DFT results

PET-OMAD-S (machine-learned potential) predicts that CSi<sub>2</sub>N<sub>4</sub> (space group P2<sub>1</sub>/m) has a formation energy of -0.58 eV/atom. MACE-MPA-0 (machine-learned potential) gives GaAlBN<sub>3</sub> (space group P3m1) a lowest optical phonon at the zone centre (negative if imaginary) of 139.1 cm⁻¹. PBEsol predicts that ordered Ga<sub>0.125</sub>Al<sub>0.875</sub>P (space group Pm) (+2% axial strain in the [010] direction) has a calculated smallest direct gap of 1.452 eV. PBEsol gives rock-salt CdO (remark: doubtful) a bulk modulus of 147 GPa. Experimentally, it has a bulk modulus of 148 GPa (monteponite, 298 K, isothermal, K' fixed at 4). vdW-DF-C09 predicts that titanium selenide (TiSe) (space group P6<sub>3</sub>/mmc) (remark: without LO-TO splitting) has a highest zone-center phonon of 270 cm-1. PBEsol+D3(BJ)+SOC gives ordered AlTe<sub>0.25</sub>Se<sub>0.25</sub>S<sub>0.5</sub> (space group P3m1) a volume of 23.1 Å³/atom. PBE gives intermetallic Fe<sub>2</sub>PtNi (space group Cmmm) a magnetic moment of 1.59 μB/atom. WC gives ordered Cd<sub>0.5</sub>Zn<sub>0.5</sub>Ga<sub>2</sub>O<sub>4</sub> (space group F-43m) a formation energy of -1.77 eV/atom.